First-principles data

formula & symmetry & case & theory & formation energy from the elements [eV per atom] & expt. \\
\hline
cesium mercury manganese chloride Cs2HgMnCl6 & P4/mmm, no. 123 & - & r2SCAN meta-GGA & -1.7 & - \\
CoIrB2 & Pmc21 & - & r2SCAN meta-GGA & -0.2 & - \\
chromium(III) nitride & P-6m2, no. 187 & - & DFT (PBE) & -0.5 & CrN (rock salt (B1), Fm-3m): formation enthalpy -0.611 eV/atom (298 K) \\
lithium borofluoride & Cmcm, no. 63 & - & r2SCAN meta-GGA & -3.2 & LiBF4 (P3121): formation enthalpy -1838.4 kJ/mol (298 K) \\
Mn2FeAl & P4mm & - & r2SCAN meta-GGA & -0.1 & - \\
rubidium chromium chloride Rb4Cr3Cl10 & P-1, no. 2 & - & r2SCAN+U+rVV10 & -1.8 & - \\
RhPd3 intermetallic & Pm-3m, no. 221 & - & DFT (PBE) & 0.1 & - \\
magnesium rhenium hydride MgReH8 & Cm, no. 8 & - & r2SCAN meta-GGA & -0.1 & - \\
barium calcium thorium oxide Ba5Ca2Th2O11 & I4/mmm, no. 139 & - & r2SCAN meta-GGA & -3.2 & - \\
AgCrSe2 & R3m & - & DFT (PBE) & -0.4 & - \\
barium chromium osmium oxide Ba2CrOsO6 & P6_3mc, no. 186 & - & r2SCAN meta-GGA & -2.4 & - \\
Sc3Pt3AlSi2 & P-62m & - & r2SCAN meta-GGA & -1.2 & - \\
Co1 Ge1 O4 Sr1 & Cc, no. 9 & - & r2SCAN+U & -2.2 & - \\
calcium thulium nickel germanide CaTmNiGe3 & P6/mmm, no. 191 & nonmagnetic calculation & r2SCAN meta-GGA & -0.7 & - \\
VCoAl5 intermetallic & P4/mmm, no. 123 & - & r2SCAN meta-GGA & -0.3 & - \\
Zr3Ni8Ga5 & Pm-3m & - & DFT (PBE) & -0.5 & - \\